## WMoS3Se (No. 8)
PBE+D3(BJ) results
volume: 17.9 Å³ per atom